{"formula": "P-doped Σ9 (221)[11̄0] symmetric tilt grain boundary of fcc Cu", "case": "one solute atom per 0.77 nm²", "xc": "r²SCAN", "remark": "only its sign was checked against measurements", "Rice-Wang change in cleavage work per impurity atom (negative when embrittling), impurity at its minimum-energy site on either cleaved surface [eV]": -0.75, "solute-induced change in work of separation, with the solute at its most stable site on either fracture surface [J/m2]": -0.16}
{"formula": "Ta segregating to the (213̄1) twin boundary of hexagonal close-packed Ru", "case": "one solute atom per 0.93 nm²", "xc": "r²SCAN", "remark": "only its sign was checked against measurements; the host has moments that may be an artifact", "Rice-Wang change in cleavage work per impurity atom (negative when embrittling), impurity at its minimum-energy site on either cleaved surface [eV]": 0.04, "solute-induced change in work of separation, with the solute at its most stable site on either fracture surface [J/m2]": 0.01}
{"formula": "Ag at the Σ9 (114)[1-10] symmetric tilt grain boundary in bcc Mo", "case": "one solute atom per 0.84 nm²", "xc": "r²SCAN", "remark": "only its sign was checked against measurements", "Δ(2γ_int) per solute atom in the Rice-Wang model, solute in the as-cleaved position (negative = embrittling) [eV]": -0.93, "change in ideal work of separation per area, solute remaining where cleavage leaves it [J/m2]": -0.18}